r2SCAN+D3(BJ)+SOC predicts that Li2TaNbN2Cl2 in P-6m2 has a density of states within about 0.4 eV of the Fermi level of 0.384 states/eV per atom.
PBE gives GaAlN2 in Cm (+1% biaxial strain in the (001) plane) a volume of 11.3 Å³/atom.
MACE-MPA-0 (machine-learned potential) gives the calcium titanium lead oxide Ca$_2$TiPbO$_6$ in P4/mmm (remark: without LO-TO splitting) a top optical phonon of 777 cm-1.
PBE predicts that GeSiO$_4$ in Cc has a lattice constant a of 9.963 Å, a lattice constant c of 9.880 Å, a density of 2.397 g/cm³ and a β of the conventional cell of 117.5 °.